Computed values

| Formula | Symmetry | System | Method | Lowest zone-center optical phonon frequency (negative if imaginary) [cm⁻¹] |
|---|---|---|---|---|
| Sn5Se4Te | #166 | on the lattice of Pb5Se4Te | r²SCAN | -81.16 |
| A15 vanadium-gallium | - | - | r²SCAN | 98.99 |